When a (0 1 0) slab of orthorhombic ordered Ga0.5Al0.5As0.5Sb0.5 [Pmm2] (6.3 Å film) is calculated with HSE06 hybrid DFT, the average distance from each atom to its closest neighbor is 2.533 Å, the extent of the slab's atomic coordinates along the surface normal is 4.842 Å and the minimum distance between any two atoms is 2.455 Å.
We ran HSE06+D3 on an atomically thin sheet of monoclinic In5GaTeSe5 [Cm] (1 layer) and found that its average distance from each atom to its closest neighbor is 2.612 Å, its distance between the outermost atomic planes is 5.563 Å, its a is 4.027 Å and its b-axis lattice constant is 20.91 Å.
When the (311) surface of L12 Pt3In [Pm-3m] (4.8 Å film) is calculated with r2SCAN meta-GGA, the average distance from each atom to its closest neighbor is 2.634 Å, the extent of the slab's atomic coordinates along the surface normal is 3.951 Å and the minimum distance between any two atoms is 2.602 Å.
When a (11-20) slab of rhombohedral RbBiF6 [R-3] (11.7 Å film) is calculated with r2SCAN meta-GGA, the average distance from each atom to its closest neighbor is 2.118 Å, the extent of the slab's atomic coordinates along the surface normal is 10.81 Å and the minimum distance between any two atoms is 1.993 Å.
We ran GGA-PBEsol on a (1 1 0) slab of tetragonal CoNi2Cu [P4/mmm] (5.2 Å film) and found that its average distance from each atom to its closest neighbor is 2.414 Å, its extent of the slab's atomic coordinates along the surface normal is 3.537 Å and its minimum distance between any two atoms is 2.387 Å.
We ran GGA-PBEsol on a (001) slab of SrNi4P2 (about 9 Å thick (on the ordered crystal's own axes), with Ba for the outermost Sr) and found that its average distance from each atom to its closest neighbor is 2.331 Å, its distance between the outermost atomic planes is 8.575 Å and its distance from a substituted site to the nearest host atom in the film is 2.997 Å.
We ran r2SCAN meta-GGA on the (100) surface of Ta4Mo [I4/m] (10.9 Å film) and found that its average distance from each atom to its closest neighbor is 2.719 Å, its extent of the slab's atomic coordinates along the surface normal is 9.856 Å and its minimum distance between any two atoms is 2.690 Å.
We ran r2SCAN meta-GGA on the (11-20) surface of In2Ga2PSb3 [P3m1] (10.8 Å film) and found that its average distance from each atom to its closest neighbor is 2.577 Å, its extent of the slab's atomic coordinates along the surface normal is 9.748 Å and its minimum distance between any two atoms is 2.282 Å.
We ran HSE06 hybrid DFT on the (100) surface of Mg2Cd2HgTe5 [Imm2] (4.6 Å film) and found that its average distance from each atom to its closest neighbor is 2.742 Å, its extent of the slab's atomic coordinates along the surface normal is 2.828 Å and its minimum distance between any two atoms is 2.727 Å.
We ran HSE06 hybrid DFT on a (11-20) slab of rhombohedral KTlCl2 [R3m] (4.3 Å film) and found that its average distance from each atom to its closest neighbor is 2.929 Å, its extent of the slab's atomic coordinates along the surface normal is 2.464 Å and its minimum distance between any two atoms is 2.905 Å.
When a (1 0 0) slab of tetragonal Sc4Ge2O [I4/mmm] (10.3 Å film) is calculated with r2SCAN meta-GGA, the average distance from each atom to its closest neighbor is 2.422 Å, the extent of the slab's atomic coordinates along the surface normal is 8.674 Å and the minimum distance between any two atoms is 2.075 Å.
When an atomically thin sheet of monoclinic CdClI [P21/m] (3 layers) is calculated with HSE06+D3, the average distance from each atom to its closest neighbor is 2.743 Å, the distance between the outermost atomic planes is 17.45 Å and the mean interlayer distance is 6.928 Å.
When a (1 1 0) slab of cubic LiNbFeSn [F-43m] (4.3 Å film) is calculated with r2SCAN meta-GGA, the average distance from each atom to its closest neighbor is 2.705 Å, the extent of the slab's atomic coordinates along the surface normal is 4.748 Å and the minimum distance between any two atoms is 2.558 Å.
When a (0 1 0) slab of monoclinic ordered GaP0.5As0.5 [P21/m] (5.9 Å film) is calculated with HSE06 hybrid DFT, the average distance from each atom to its closest neighbor is 2.343 Å, the extent of the slab's atomic coordinates along the surface normal is 4.438 Å and the minimum distance between any two atoms is 2.285 Å.
When the (001) surface of BaMgO2 [Pnma] (18.0 Å film) is calculated with GGA-PBEsol, the average distance from each atom to its closest neighbor is 2.131 Å, the extent of the slab's atomic coordinates along the surface normal is 16.04 Å and the minimum distance between any two atoms is 1.914 Å.
We ran r2SCAN meta-GGA on a (1 1 0) slab of inverse Heusler Fe2CoSi (3.9 Å film) and found that its average distance from each atom to its closest neighbor is 2.372 Å, its extent of the slab's atomic coordinates along the surface normal is 2.295 Å and its minimum distance between any two atoms is 2.355 Å.